Simulation summary

Within r²SCAN+U, the (110) surface of Pb₂MgTeO₆ (space group C2/m) is found to have an ionization potential of 5.02 eV. The (110) surface of Sr₂GeSe₄ (space group Ama2) was studied in r²SCAN+rVV10, where its ionization potential equals 6.04 eV. The (001) surface of KGeO(AsO₄) (space group Cmce) was studied in DFT-r2SCAN, where its ionization potential equals 5.26 eV. The (100) surface of CdBeS₂ (space group Pna2₁) was studied in r²SCAN+rVV10, where its ionization potential equals 6.45 eV. Within DFT-r2SCAN, the (110) surface of dirubidium trimolybdate (space group C2/c) is found to have an ionization potential of 7.14 eV. The (11-1) surface of alpha-zinc pyrovanadate (space group C2/c) was studied in DFT-r2SCAN, where its ionization potential equals 7.59 eV. Within DFT-r2SCAN, the (001) surface of Rb₂Zn₂O₃ (space group C2/m) is found to have an ionization potential of 2.20 eV. Within DFT-r2SCAN, the (101) surface of Sr₃AlO₄F (space group I4/mcm) is found to have an ionization potential of 4.98 eV. The (110) surface of LiZnSb (space group F-43m) was studied in DFT-r2SCAN, where its ionization potential equals 3.98 eV. Within DFT-r2SCAN, the (001) surface of RbNa3Li12Si4O16 (space group I4/m) is found to have an ionization potential of 4.88 eV. Within r²SCAN+rVV10, the (120) surface of Cd5TeS4 (space group I-4) is found to have an ionization potential of 6.02 eV. Within DFT-r2SCAN, the (010) surface of GaOF (space group Cmmm) is found to have an ionization potential of 8.01 eV. The (110) surface of Li₂FeAlO₄ (space group C222₁) was studied in r²SCAN+U, where its ionization potential equals 5.53 eV. Within DFT-r2SCAN, the (010) surface of Cd₂SnSiN₄ (space group Pmn2₁) is found to have an ionization potential of 4.70 eV. Within DFT-r2SCAN, the (010) surface of Ni2V2O7 (space group P21/c) is found to have an ionization potential of 7.52 eV. The (33-2) surface of Hg₁₂Cd₁₁BeO₂₄ (space group C2/m) was studied in DFT-r2SCAN, where its ionization potential equals 5.38 eV. Within DFT-r2SCAN, the (131) surface of Ca₅Sn₂ (space group Cccm) is found to have an ionization potential of 2.23 eV. Within r²SCAN+rVV10, the (210) surface of BaCu₂Te₂ (space group Pnma) is found to have an ionization potential of 4.12 eV. The (010) surface of LiV₂O₅ (space group Pmn2₁) was studied in r²SCAN+U, where its ionization potential equals 6.20 eV. The (100) surface of K₂MgSnS₄ (space group I-4) was studied in DFT-r2SCAN, where its ionization potential equals 6.13 eV. Within r²SCAN+rVV10, the (100) surface of germanium is found to have an ionization potential of 4.86 eV. Experimentally, Ge (Fd-3m) has an ionisation energy of 4.9 eV (photoemission threshold). Within DFT-r2SCAN, the (001) surface of AgIn₂AsS₂ (space group I-4m2) is found to have an ionization potential of 5.51 eV. The (0001) surface of tungsten sulfide selenide (space group P-3m1) was studied in r²SCAN+D4, where its ionization potential equals 5.80 eV. Within r²SCAN+rVV10, the (010) surface of PbGeS2 (space group P21/c) is found to have an ionization potential of 4.90 eV. The (100) surface of dilithium metasilicate (space group Cmc2₁) was studied in r²SCAN+rVV10, where its ionization potential equals 6.16 eV. Within r²SCAN+D4, the (201) surface of Sb₃Se₄ (space group C2/m) is found to have an ionization potential of 4.91 eV. Within r²SCAN+rVV10, the (010) surface of Mg₂ZnS₃ (space group Cc) is found to have an ionization potential of 6.71 eV. Within DFT-r2SCAN, the (100) surface of SrInAlTe₄ (space group P4/nbm) is found to have an ionization potential of 5.81 eV. Within DFT-r2SCAN, the (100) surface of GdTiO₃ (space group Pnma) is found to have an ionization potential of 3.11 eV. Within r²SCAN+U+rVV10, the (010) surface of Ca₃CoMnO₆ (space group C2/c) is found to have an ionization potential of 3.53 eV. The (001) surface of Tl₂(IO₃)₃ (space group P-1) was studied in DFT-r2SCAN, where its ionization potential equals 6.41 eV. The (001) surface of RbLiS (space group P4/nmm) was studied in DFT-r2SCAN, where its ionization potential equals 2.44 eV.